Calculated properties

formula, space group, functional, result
Mg1 O4 Sc2, "Fd-3m, cubic", r2SCAN meta-GGA, ε_inf 3.71; frequency of the lowest-lying optic mode at the zone centre 132 cm-1; wavenumber of the highest vibrational mode at the Brillouin zone center with TO–LO splitting 702 cm-1
Be1 Cu2 S4 Si1, "I-42m, tetragonal", r2SCAN meta-GGA, "κ_L along a at 300 K (BTE, r2SCAN) 10.45 W/(m K); b-axis κ_l at T = 300 K obtained by solving the BTE with the r²SCAN functional 10.45 W/(m K); lattice thermal conductivity κ_L in the c direction at 300 K from the phonon BTE with the r2SCAN functional 9.19 W/(m K); mean free path above which phonons carry half of the heat at 300 K (Boltzmann transport, r²SCAN) 124.9 nm; isotope-pure κ_ph at T = 300 K, averaged over directions (BTE, r2SCAN) 10.12 W/(m K); four-phonon (4ph) share of scattering among the phonons responsible for heat transport at 300 K from the Peierls–Boltzmann equation in r2SCAN 11.4 %"